Simulation summary

Na₃LuBr₆ (space group No. 146) / rSCAN (remark: doubtful: it includes the strain energy of another functional's geometry) / formation energy: -2.02 eV/atom
V₄CoAg (space group No. 123), on the lattice of Ti4CoAg / PBEsol (remark: without LO-TO splitting) / highest zone-center phonon frequency: 241 cm-1
ordered InSe₂.₅S₀.₅ (space group No. 1) / r2SCAN+D3(BJ) / volume: 28.0 Å³/atom
ordered AlP₀.₆Sb₀.₄ (space group No. 160) / r2SCAN / mean electron effective mass: 0.35 m_e
Ca₂Mg₂SiGe₅ (space group No. 6) / PET-OMAD-S (machine-learned potential) / bulk modulus: 47 GPa
ordered Hf₁.₅Ti₀.₅Rh (space group No. 99), -0.75% biaxial strain in the (001) plane / PBEsol / lowest optical phonon at the zone centre (negative if imaginary): 66.97 cm⁻¹
HgSnBi₂ (space group No. 122) / PBEsol / volume: 37.7 Å³/atom
SrAu₂In₅ (space group No. 12) / MACE-MPA-0 (machine-learned potential) (remark: without LO-TO splitting) / highest zone-center phonon frequency: 144 cm-1
Ta₈AlGaGe₂ (space group No. 89), +2.4% biaxial strain in the (001) plane, other dimensions held / HSE06 / calculated band gap: 0.00 eV
HgCdSTe (space group R3m) / LDA / formation energy: -0.29 eV/atom
Sn3SiGe4 (space group Pmm2), at 6 GPa / HSE06 (remark: doubtful) / calculated smallest direct gap: 0.330 eV
AsTe₃ (space group No. 47), on the lattice of SbTe3 / PBEsol / mean distance to the nearest neighbour: 3.119 Å / mean distance from the As site to its 6 nearest neighbours: 3.134 Å
InAlPSb (space group No. 25) / HSE06 / volume: 27.1 Å³/atom
Pt5Pb (space group Cmmm) / LDA / density of states within about 0.2 eV of the Fermi level: 0.944 states/eV per atom
Ti₂TaS₅Se (space group No. 156), at 3 GPa / r2SCAN+D3(BJ) / lowest optical phonon at the zone centre (negative if imaginary): 36.78 cm⁻¹
Pt2Pd (space group I4/mmm) / r2SCAN / volume: 15.1 Å³/atom